DFT results

| Crystal | System | Method | Remark | QCC C_Q for Zn-67 [MHz] | Electric-field-gradient (EFG) asymmetry η |
|---|---|---|---|---|---|
| amorphous InGaZnO4 quenched at 3 K/ps | Zn atom (bonded to 4 O; 3.46 Å from the defect) at an O vacancy (charge +2; the missing O was bonded to 2 In and 1 Zn; nearest metals In at 2.2 Å, Zn at 2.5 Å, Ga at 2.9 Å, In at 3.4 Å and Zn at 3.5 Å) | r2SCAN | such values missed their lab check; a learned potential made the glass | -29.1 | 0.69 |